orthorhombic Pd1 Rb2 S2 [Immm], uniaxial [100] strain of +1%, laterally clamped / DFT (PBEsol) / static dielectric constant: 10